* C2H7N3O2 in P-1, #2, ε_biax = +1.2% in the (010) plane: r²SCAN reciprocal of the direction-averaged inverse hole effective mass 4.182 m₀
* CoCuAl2 in I4/mmm, #139: PET-OMat-S (machine-learned potential) V/N 12.4 Å³/atom